Computed values

We ran rev-vdW-DF2 on the band of the O-H stretch of OH bonded to Al (one mode per cell) at the reacting site after the step Al-O-H* + HfCl4 → Al-O-HfCl3* + HCl (earlier: AlMe3 monomer binds at O-H and loses Me as CH4, then H2O replaces the grafted group's Me with OH, releasing CH4 (twice)) on α-cristobalite SiO2(101) surface with 4.9 single silanol groups per nm² (cell area 1.6 nm²) (remark: not checked against measurements; the product may have lower forms) and found that its surface-normal component of the infrared intensity per cell is 30 km/mol.